Ca2Gd2NiMnO8 (space group Cm) was studied in r2SCAN+U, where its energy of formation equals -2.90 eV/atom.